DFT results

- Mg2TiRh4Ga (No. 123): r²SCAN CIE L* 77, CIELAB a* (+ red, − green) 0.00, CIE 1976 b* coordinate -2, chroma C* 2